First-principles data

the intermediate in the aqueous cleavage of the Sn-O bond of Sn(OH)3-OSn(OH)2CH3 (a cluster model of a tin-oxo resist) by F⁻, 3 further explicit waters, etchant at 1 mol/L, a path on which the metal first binds the new group; at this point: with the bond whole and a new group other than water on the metal by ωB97M-V/SMD//B3LYP-D4 → Sn–O(leaving group) Wiberg bond index 0.42, IAO partial charge of the central Sn 1.97 e, IAO partial charge of the leaving oxygen atom -0.89 e, new-bond Sn–F Wiberg index 0.43
Hf3Te2 (hafnium telluride) (I4/mmm), after r2SCAN structural relaxation by HSE06 + Boltzmann transport with a constant relaxation time (remark: the same calculation in r2SCAN missed its lab check on Hall coefficients for a constant mean free path; without dispersion, so weakly bound layers or chains may lie too far apart; so anisotropic that a polycrystal's value can lie far from the mean) → low-field ordinary Hall constant at 295 K for a field applied along the a direction (positive if hole-like) 8.25 ×10⁻¹⁰ m³/C, low-field ordinary Hall coefficient RH at 295 K for B ∥ c -2.98 ×10⁻¹⁰ m³/C, direction-averaged ordinary low-field Hall coefficient RH at 295 K (negative for electrons) 4.51 ×10⁻¹⁰ m³/C
am-In2O3, O atom (bonded to 3 In; to 4 In without the defect; 2.76 Å from the defect) at an O vacancy holding one H (charge +1; as H on metal; the missing O was bonded to 4 In; nearest metals In at 1.9 Å, In at 2.2 Å, In at 2.3 Å, In at 2.5 Å and In at 3.7 Å) by r2SCAN (remark: not checked against measurements; a learned potential made the glass; without the cell's charged background, about 0.2 eV higher per unit of positive charge; with the core hole its sign may differ) → initial-state O 1s core-level shift (CLS) from the mean O binding energy in the defect-free film 0.07 eV, O 1s binding energy shift without final-state effects, relative to the same atom in the absence of the defect 0.29 eV
gaseous FNO2, name: nitryl fluoride by binary-encounter-Bethe (BEB) theory on Hartree-Fock orbitals with an ωB97M-V threshold (remark: not checked against measurements) → maximum total electron ionization cross section σ_max 4.66 Å², E(σ_max) for electron-impact ionization 116 eV
amorphous SiO2 with 1.4 free OH per nm², etch step (*O)3Si(OH) + HF(g) → (*O)2SiF(OH) + *OH (HF breaking the Si-O back bond), at the Si that starts bonded to O at 1.62, O at 1.63, O at 1.65 and O at 1.66 Å, whose 1.66 Å bond breaks, 1.45 nm² cell by r2SCAN+rVV10 (remark: this method missed its lab check on barriers; one patch of a glass that a learned potential made; one site of one small amorphous model; the surface is metastable, as it has a lower form) → activation barrier relative to the adsorbed reactants 0.68 eV, ΔETS vs. isolated reactants 0.25 eV, backward barrier 2.27 eV
F-terminated Si(100)-(2×1), one F per dimer atom, etch step (*Si)2(*SiF)GeF → the surface without it + GeF2(g) (GeF2 leaving, with its neighbour's F; Ge in place of the reacting Si atom), surface area of 1.18 nm² per cell by r2SCAN+rVV10 (remark: not checked against measurements; for the first to leave a perfect terrace) → reaction energy to the adsorbed products, before desorption 4.07 eV
the aqueous cleavage of the Si-Si bond of Si(OH)3-SiH3 (a cluster model of silicon) by water (helped by F⁻), 3 further explicit waters, etchant at 1 mol/L, associative path by DLPNO-CCSD(T)/CBS//B3LYP-D4 plus ωB97M-V/SMD solvation (remark: this method missed its lab check) → Δ‡G at 25 °C (greatest increase from the reactants or any preceding local minimum) 82.0 kJ mol⁻¹, log10 of the per-bond transition state theory rate in s⁻¹ at 25 °C in 1 M etchant -1.6
InGaZnO4 (indium gallium zinc oxide) (P2/m), N_O–V_In complex, Ga and Zn ordered in rows, charge +2, C1 symmetry, atom: the defect's N, with 2 O as neighbours by r2SCAN → Einstein frequency along the stiffest axis (all other atoms fixed) 999 1/cm, Einstein wavenumber along the intermediate principal axis (all other atoms fixed) 949 1/cm, lowest principal Einstein frequency of the atom with the rest of the lattice held fixed 284 1/cm
a-Ta2O5 slab with 4.7 surface OH per nm², reaction MoO2Br2 → MoO2Br* + Br*, 10 Pa gas pressure, 1.27 nm² cell by transition-state theory on HSE06-D3(BJ)//r2SCAN+rVV10 (remark: r2SCAN+rVV10 missed its lab check on sticking probabilities; a higher saddle may lie on the way; includes a surface proton's move; one patch of a glass that a learned potential made; other bonds change too; the product can fall back, so it assumes a further step that takes 1 s; the saddle may be that of another motion; the slab has a lower form; with estimated vibrations) → log10(net TOF / s⁻¹) at 150 °C, without competing reactions 4.2, log10(net TOF / s⁻¹) at 250 °C, without competing reactions 4.0, log10(net TOF / s⁻¹) at 350 °C, without competing reactions 2.9, log10(net TOF / s⁻¹) at 450 °C, without competing reactions 0.6
zinc-blende AlP (F-43m), H on P's site, charge +2, H relaxed off the site by HSE06 → interatomic distance from H to each of its 2 nearest Al among the neighbours of H and of its original site 1.93 Å, spring constant for stretching between hydrogen and each of the 2 closest aluminum atoms adjacent to it or to its initial position 0.1 eV/Å², H–Al distance (3rd to 4th nearest Al among the neighbors of H and of its initial site) 3.47 Å, longitudinal spring constant between hydrogen and its 3rd through 4th nearest aluminum atoms among the neighbors of its relaxed and initial positions -0.3 eV/Å²
TiN(100) (clean surface), reaction [C5H9O2]* + MoCl5 → Cl* + [C5H9O2]MoCl4* at a full inhibitor layer of pivalic acid (bound by tBuCOOH → C5H9O2* + ½ H2; 3.9 per nm²), less one molecule per cell,, 10 Pa gas pressure, 1.78 nm² cell by transition-state theory on rev-vdW-DF2//r2SCAN+rVV10 (remark: not checked against measurements; each molecule is taken to wait as the bound ion; from a constrained structure, not a true saddle; the adsorbed precursor is ionized, so this holds only at about one per cell; the final products' energy is unknown; with estimated vibrations) → log10(net TOF / s⁻¹) at 250 °C, without competing reactions -19.2, log10(net TOF / s⁻¹) at 400 °C, without competing reactions -15.4, log10(net TOF / s⁻¹) at 550 °C, without competing reactions -13.0
gas-phase dissociation GaH(OtBu) → GaH + OtBu by B2GP-PLYP-D3(BJ)//ωB97X-D3(BJ) (remark: not checked against measurements) → dissociation energy at 0 K 2.56 eV
wurtzite AlN doped with 33.3% Sb on the cation sites, zero external stress, random alloy modelled by one Al32Sb16N48 SQS, no domain walls by PBEsol (remark: the same calculation in r2SCAN+rVV10 missed its lab check; the gap is narrow, which makes responses unsure; functionals disagree widely) → piezoelectric charge constant d33 5.0 pm/V, substrate-clamped piezoelectric response d33,f along c 4.77 pm/V
aqueous Ge–Ge bond scission in the Ge model cluster GeH2(GeH3)–GeH3 by NH3, adduct-free direct pathway, 1 M etchant, 3 added explicit waters by ωB97M-V/SMD//B3LYP-D4 (remark: this method missed its lab check; no saddle was found, so a constrained structure stands in for it) → electronic energy of the first transition state relative to the separated reactants (Ge-N forms and Ge-Ge breaks) 81.7 kJ/mol, electronic energy of the second transition state (formation of the Ge–O bond) with respect to the isolated reactants 85.3 kJ mol⁻¹
H2O* + Cl* -> HCl* + OH* on Ir (111) by r2SCAN+rVV10//rev-vdW-DF2 (remark: the same calculation in rev-vdW-DF2 missed its lab check) → activation barrier from reactants adsorbed at infinite separation 1.64 eV
the gas-phase dissociative ionization e⁻ + WCp(NO) → WCp⁺ + NO + 2 e⁻ by r2SCAN-D4//ωB97X-D3(BJ) (remark: not checked against measurements; a ground state's spin is unsure) → thermochemical threshold Eth(0 K) 10.50 eV